First-principles data

A-La2O3, Co substitutional on La (CoLa), total magnetic moment 3 μB for q = -1 and 2 μB for q = -2, metastable configuration at q = -2 by DFT (r2SCAN) (remark: it has rearranged away from the named sites; one vibration describes it poorly; from an extrapolated curve; such values missed their lab check) -> electron–phonon coupling strength (Huang–Rhys factor) in charge state -2, from the geometry of charge state -1 65
sapphire (Al2O3), Zn–Zn complex (ZnAl–ZnAl), S = 1 center with charge 0, pseudo-Ci symmetry by r²SCAN on HSE06 geometries (remark: HSE06, which gave the structure, may spread the hole too far) -> total spin population on the Al atoms -0.02 electrons, total spin population on the O atoms 1.80 electrons, total spin population on the Zn atoms 0.22 electrons
bilayer of ZrSSe (Se-Zr-S from the bottom) on ZrSSe (S-Zr-Se from the bottom) in AbC AbC stacking, bottom-up stacking notation, uppercase anions by DFT (LDA) (remark: not checked against measurements) -> distance from the top atomic plane of the lower layer to the bottom atomic plane of the upper layer 2.791 Å, wavenumber of the rigid-layer shear mode 24.1 cm^-1, out-of-plane rigid-layer mode frequency 42.7 cm^-1
amorphous InGaZnO4, In atom (with a share of the trapped electrons; neighbours O at 2.04, 2.20, 2.23 and 2.37 Å; nearest metal Zn at 2.94 Å; 2.05 Å from the defect) at an O vacancy holding one H (charge -1; as H on metal; the missing O was bonded to 3 In and 1 Zn; nearest metals In at 1.7 Å, Zn at 1.7 Å, In at 2.1 Å, In at 2.5 Å and Ga at 3.6 Å) by DFT (r2SCAN) (remark: such values missed their lab check, which had only other elements; a learned potential made the glass; it may ionize in a larger cell; metals trap two of the electrons, and in HSE06 such forms are almost never as stable as charge +1) -> ¹¹⁵In nuclear quadrupole coupling constant (C_Q) -276 MHz, electric field gradient asymmetry parameter 0.30
amorphous oxide of In and Ga in the atomic ratio 1:2, O atom (bonded to 1 In and 2 Ga at 1.85 to 2.22 Å), defect-free quenched configuration #8 by HSE06 on r²SCAN geometries (remark: such values missed their lab check; a learned potential made the glass) -> C_Q(¹⁷O) 5.92 MHz
monoclinic HfO2 (P21/c), Ti on Hf's site next to interstitial N, charge +2, spin 1/2, about C1 symmetry, nucleus: N with 2 O at 1.35 to 1.36 Å, 3 Hf at 2.43 to 2.93 Å and 1 Ti at 2.59 Å, part of the defect and with the most spin by hybrid DFT (HSE06) -> smallest-magnitude principal value of the ¹⁴N hyperfine tensor 1.61 MHz, ¹⁴N HFC principal value Aii (second largest in magnitude) 3.38 MHz, principal ¹⁴N hyperfine coupling constant of largest magnitude 131 MHz, core spin-polarisation contribution to the ¹⁴N Fermi contact term -42.2 MHz
4H-SiC, Be–Mg complex (BeSi–MgSi), both defect sites at hexagonal (h) Si positions, net magnetization 1 μB in charge state -1 and 0 μB in charge state -2, with charge state -2 in a metastable structure by HISS (remark: the spin is unsure; such values missed their lab check) -> reorganisation energy λ for q = -1, starting at the q = -2 equilibrium geometry 0.45 eV, electron–phonon coupling strength (Huang–Rhys factor) in charge state -1, from the geometry of charge state -2 6.4, effective vibrational quantum ħΩ at charge -1 along the generalized coordinate Q between charge states -1 and -2 64 meV, reorganisation energy λ for q = -2, starting at the q = -1 equilibrium geometry 0.51 eV, electron–phonon coupling strength (Huang–Rhys factor) in charge state -2, from the geometry of charge state -1 6.8, effective vibrational quantum ħΩ at charge -2 along the generalized coordinate Q between charge states -1 and -2 70 meV
diffusion of Co atoms along the Σ5 (310) symmetric tilt grain boundary ([001] tilt axis) in bcc Nb by DFT-PBEsol (remark: the same calculation in r2SCAN missed its lab check; metastable, as the host can rebuild around the defect) -> segregation energy relative to the most stable site in bulk Nb (negative = favourable) -0.16 eV
Ir (No. 225), brittle cleavage along a (111) sheet of Se solutes occupying Ir lattice sites, Se areal density 3.91 nm⁻², i.e. 1 per 4 in-plane primitive cells, uncharged cell, interlayer spacing 2.22 Å at the cut by PBEsol on rescaled r²SCAN geometries (remark: not checked against measurements) -> change in rigid work of separation per Se atom relative to the pure crystal -1.67 eV, maximum traction under rigid separation (estimated at the r2SCAN peak-traction opening) 34.8 GPa, relative shift of the maximum traction from the pure-crystal value, estimated at the opening of maximum traction in r2SCAN -22.1 %
ZrSi2 (zirconium silicide) (No. 63), Mo substitutional on Si (MoSi), most stable of the symmetry-inequivalent sites by PBEsol on r²SCAN geometries (remark: not checked against measurements) -> heat of solution of molybdenum (references: bulk Mo and bulk Si) 2.07 eV
SiH4* → SiH3* + H* on NiSi(111), Ni/Si termination, 1.9 OCH(CH3)CH2NMe2 per nm² precoverage, 1.54 nm² cell, dmap: 1-dimethylamino-2-propoxide by harmonic transition-state theory on optB88-vdW//rev-vdW-DF2 (remark: the same calculation in rev-vdW-DF2 missed its lab check on clean surfaces' barriers; the layer has a lower arrangement that the search missed) -> log10 of the reactive sticking probability at 300 °C, assuming no blocking by the layer -3.5
Co (P63/mmc), step along [1-210] (that of faces tilted towards (10-10)) on the (10-11) surface, unreconstructed, terrace ending in a close pair of planes, one layer high, from the vicinal (40-43) surface with terraces 17.0 Å wide, second lowest-energy edge termination in PBEsol, whose least coordinated atom is Co with 6 neighbours, mean over the Co atoms with 9 neighbours within 2.92 Å by DFT-PBEsol -> outward displacement from the bulk position normal to the vicinal surface -0.03 Å, mean signed deviation of bond lengths from their bulk values -0.5 %, mean energy of the filled d states (EF set to zero) -2.02 eV, local magnetic moment 1.70 μB
bare GaSb(110) surface, reaction Bi(CH3)3(g) → Bi(CH3)2* + CH3* (dissociative adsorption; Bi(CH3)2 goes to the Sb atom and CH3 to the Ga atom) at two bonded surface atoms (bare Ga and bare Sb), in-plane supercell area 1.58 nm² by r²SCAN+rVV10 -> ΔZPE‡ (transition state minus adsorbed state) -0.05 eV, ZPE(TS) − ZPE(separated reactants) -0.01 eV, change in the pre-reaction adsorption energy on including ZPE 0.04 eV, change in zero-point energy from the separated reactants to the product 0.02 eV
intermetallic ScAl (No. 221), vacancy-mediated Mo diffusion, on the Al sublattice, in a pair with one Al vacancy by RPBE on r²SCAN geometries (remark: the same calculation in r2SCAN missed its lab check; the whole cell distorts, so it may depend on the cell's size; an upper bound) -> activation energy of diffusion at a fixed vacancy concentration 2.73 eV
amorphous In-Ga-Zn oxide (In:Ga:Zn = 3:2:1), O atom (of a hydroxyl; neighbours In at 2.21 Å (which has 6 O), In at 2.22 Å (5 O), In at 2.55 Å (4 O); H at 0.969 Å; 0.97 Å from the defect) at interstitial H (charge -1; as a hydroxyl; nearest metals In at 2.6 Å, Ga at 2.6 Å, In at 2.6 Å, In at 2.6 Å and Ga at 2.9 Å) by HSE06 ΔSCF on r²SCAN geometries (remark: a learned potential made the glass; it may ionize in a larger cell; metals trap two of the electrons, and in HSE06 such forms are almost never as stable as charge +1; without the cell's charged background, about 0.2 eV higher per unit of positive charge) -> O 1s core-level shift (CLS) from the mean O binding energy in the pristine film 0.87 eV
VC (Fm-3m), O migration by the interstitial mechanism, at rest O takes a site of C and pushes that atom out, under 1 bar each of H2O and H2, as if the solution stayed dilute and no compound formed by r²SCAN+rVV10 + harmonic transition-state theory on rescaled r²SCAN geometries and vibrations (remark: not checked against measurements; run without spin, though r2SCAN would give the crystal moments; a lower path may have been missed) -> log₁₀ of the permeability Φ (atoms m⁻¹ s⁻¹) at 100 °C -65.9, log₁₀ of the permeability Φ (atoms m⁻¹ s⁻¹) at 400 °C -27.4, log₁₀ of the permeability Φ (atoms m⁻¹ s⁻¹) at 800 °C -9.4
zinc-blende SiGe, vanadium interstitial, an ordered alloy, charge +1, spin 2, about Td symmetry, nucleus: Ge with 4 Si at 2.38 to 2.40 Å, 4.89 Å from the atom with the most spin, mean of 4 alike by hybrid DFT (HSE06) (remark: the ground state is unsure; a mean over unlike nuclei or directions) -> atomic spin population (Voronoi partitioning) 0.010 electrons, s contribution to the site's PAW-sphere spin magnetisation 0.003 electrons, d-orbital spin population in the atom's PAW sphere 0.002 electrons
reactant complex of the protolysis reaction RuOF4 + (CH3)3CNH2 → RuO((CH3)3CNH)F3 + HF in the gas phase, calculated as a singlet by ωB97M-V//ωB97X-D3(BJ) (remark: not checked against measurements) -> enthalpy relative to the separated reactants at 298 K -113.3 kJ mol⁻¹
amorphous oxide of In and Zn in the atomic ratio 1:2, Zn atom (bonded to 4 O; 3.97 Å from the defect) at an O vacancy with one H 2.6 Å away (charge -1; as H on metal; the missing O was bonded to 2 In and 1 Zn; the metals nearest to the vacant site are Zn at 1.7 Å, In at 1.7 Å, In at 1.9 Å, In at 3.2 Å and Zn at 3.7 Å) by DFT (r2SCAN) (remark: not checked against measurements; a learned potential made the glass; metals trap two of the electrons, and in HSE06 such forms are almost never as stable as charge +1; without the cell's charged background, about 0.2 eV higher per unit of positive charge; with the core hole its sign may differ) -> initial-state Zn 1s core-level shift (CLS) from the mean Zn binding energy in the defect-free film 0.25 eV, initial-state contribution to the Zn 1s binding energy shift, referenced to the same atom with no defect present 0.12 eV
diffusive transport of hafnium along the Rh(111)/TiN(111) coincidence interface (TiN terminated by Ti), commensurate 16:13 interface supercell, rotated 13.9°, TiN strained -0.4%/-0.4% by DFT-PBEsol (remark: the same calculation in r2SCAN missed its lab check; an idealized interface; metastable, as the host can rebuild around the defect) -> segregation energy relative to the most stable site in bulk Rh (negative = favourable) 0.00 eV
wurtzite GaN (P63mc), Al on Ga's site next to Cd on Ga's site, charge 0, spin 1/2, about Cs symmetry, nucleus: Ga with 4 N at 1.94 to 1.95 Å, 1.95 Å from the atom with the most spin by DD-PBE0 on HSE06 geometries -> ⁶⁹Ga quadrupolar coupling constant CQ 12.6 MHz, atomic spin population (Voronoi partitioning) -0.004 electrons
HfZrO4 (hafnium zirconium oxide) (No. 7), Al–W complex (AlHf–WHf), polar orthorhombic phase, Hf and Zr in alternate (001) planes, charge -2, spin 3/2, about C1 symmetry, nucleus: W with 6 O at 2.07 to 2.17 Å, part of the defect and with the most spin by hybrid DFT (HSE06) (remark: transition-metal guests' couplings missed their lab check; much of the isotropic part may be the PAW potential's error; the PAW potential made test molecules' isotropic parts too large; the orbital term is left out, and may be large; the isotropic part lacks core polarization; in a test radical the isotropic part was over 25% off the all-electron value) -> ¹⁸³W hyperfine tensor principal value of smallest magnitude -137 MHz, ¹⁸³W hyperfine tensor principal value of intermediate magnitude -143 MHz, tungsten-183 hyperfine interaction tensor eigenvalue of greatest magnitude -148 MHz
single Ni adatom at a close-packed step on the Cu(100) surface by transition-state theory on PBEsol with r²SCAN+rVV10's prefactor (remark: the same calculation in r2SCAN+rVV10 missed its lab check on barriers) -> hopping rate per path along the step edge, at its foot, at 25 °C 28000 s⁻¹, hopping rate per path along the step edge, at its foot, at 100 °C 1.3e+06 s⁻¹, hopping rate per path along the step edge, at its foot, at 250 °C 1e+08 s⁻¹, hopping rate per path along the step edge, at its foot, at 400 °C 1.1e+09 s⁻¹
added gallium atom in amorphous SiO2 of low density, charge +2, Fermi level at the gap centre, ⟨lowest-energy site⟩ averaged over the simulation cells by HSE06 on r²SCAN geometries (remark: not checked against measurements; the glass is a bond-switching model) -> solution energy relative to an isolated Ga atom 1.50 eV
elementary step Al(C2H5)3* + NiCl2* → Al(C2H5)3Cl* + NiCl* on Al-terminated NiAl(100) by RPBE//rev-vdW-DF2 (remark: this method puts whole depositions too far uphill) -> ΔE_rxn (species adsorbed separately) -0.27 eV
[TeF5(OH)]²⁻(aq), six-coordinate, distorted octahedral, singlet spin state by B3LYP-D4/C-PCM with no outer waters -> O–H distance for the bond involving the most positive hydrogen atom 0.974 Å, ZPE 51.4 kJ mol⁻¹, coordination number of tellurium 6
amorphous SiO2 with 4.1 OH per nm², band of the O-H stretch of hydrogen-bonded OH bonded to Si (the 3rd highest in wavenumber of 3 such; one mode per cell) at the reacting site after the step O-H* + SiMe3(OEt) → O-SiMe2(OEt)* + CH4, 1.5 nm² cell by r²SCAN+rVV10 (remark: not checked against measurements; one small patch, and a learned potential made the glass; the product may have lower forms) -> out-of-plane IR intensity per cell 78 km/mol
vacant O site near the junction of SiO2 with the (001) surface of Ge, 0.4 Å from interface 2 into the Ge, bonded to 2 Ge atoms by TASK (remark: one site in one model; a metastable level in HSE06; the same calculation in HSE06 missed its lab check) -> -1/-2 trap level above the germanium valence band edge 0.39 eV
Ge–H bond oxidation in GeH(GeH3)(OH)-H (germanium cluster model) by aqueous H2O2, 3 extra explicit H2O, [etchant] = 1 M, multistep oxidation pathway by ωB97M-V/SMD//B3LYP-D4 (remark: this method missed its lab check; ωB97M-V's barriers for Ge and SiGe are far above those from measured etch rates) -> free energy of activation ΔG_act (25 °C, max. rise from reactants or any prior minimum) 154.9 kJ mol⁻¹, log10 of the per-bond transition state theory rate in s⁻¹ at 25 °C in 1 M etchant -14.3, log k2 (Eyring, per bond, k2 in M⁻¹ s⁻¹, 25 °C, infinite dilution) -14.3
clean W(110) surface, one impact of a neutral 25 eV Ne atom, normal incidence, impact parameters 0.87 Å to top-layer W and 0.84 Å to W at depth 2.1 Å, slab at 0 K, depth measured from the topmost host atom, positive inward by r²SCAN molecular dynamics (remark: one trajectory, not a mean) -> distance of the incident particle from the nearest target atom 0.8 fs into the simulation 3.82 Å, distance of the incident particle from the nearest target atom 5 fs into the simulation 3.19 Å, distance of the incident particle from the nearest target atom 9.3 fs into the simulation 2.57 Å, distance of the incident particle from the nearest target atom 13.5 fs into the simulation 1.97 Å, distance of the incident particle from the nearest target atom 18.3 fs into the simulation 1.46 Å, distance of the incident particle from the nearest target atom 20.5 fs into the simulation 1.41 Å
Ti(N(CH3)2)2Cl2 adsorbed on Al-terminated γ-TiAl(110) precovered with 3.7 N(CH3)2 per nm², slab cell with a surface area of 1.37 nm² by RPBE//rev-vdW-DF2 (remark: a rough estimate, and no saddle) -> E_barrier for adlayer penetration, from the gas phase 3.52 eV
N vacancy near the interface of Al0.5Ga0.5N strained in-plane to the GaN(0001) lattice, in Al0.5Ga0.5N, 1.5 Å from interface 2 (GaN (000-1), N face, against Al0.5Ga0.5N), 2 Al + 2 Ga first neighbours by DFT (r2SCAN) (remark: one site in one model; shallow levels aren't counted) -> thermodynamically stable charge state for all Fermi levels in the GaN gap 1 e